Simulation summary

[r²SCAN] InGaTe3, sheet: calculated energy gap = 0.49 eV
[PBEsol] GeSi2N4 in Imma, #74, shear strain of +1.12% between the [010] and [001] directions (remark: without LO-TO splitting): ω_max(Γ) = 903 1/cm
[PBE] FePtPdNi in Pmm2, #25, +3.6% (001) biaxial strain, out-of-plane dimension fixed: average DOS within approximately ±0.4 eV of the Fermi level = 1.026 states/eV per atom, spin polarisation near the Fermi level = -56.54 %, maximum atom-resolved spin moment = 3.256 Bohr magnetons, total energy per atom referenced to zero strain = 40.04 meV/atom, mean in-plane normal stress in the tension-positive convention = 12.07 GPa
[LDA] ordered In0.8Al0.2P0.4Sb0.6 in Imm2, #44 (remark: doubtful: the gap is so narrow that the bands may be crossed or inverted): calculated min. direct gap = 0.027 eV
[PBEsol] AlB2-type HfB2, +1.6% (0001) biaxial strain: lowest ω_opt(Γ) (< 0 if imaginary) = 443.9 1/cm
[PBE+D3(BJ)] MoReS2Te2 in Pm, at 4 GPa (remark: doubtful: the average over energy may be far from the value at the Fermi level itself, and can even change the other way): average DOS within approximately ±0.4 eV of the Fermi level = 0.230 states/eV per atom
[PBE] Pb3ZrTi2O9 in P4mm, #99: electron effective mass = 0.81 mₑ
[PBEsol] MgIn2HfO6 in P-3m1, #164, [11-20] axis strained by +2.25%, remaining dimensions unchanged (remark: without LO-TO splitting): ω_max(Γ) = 650 1/cm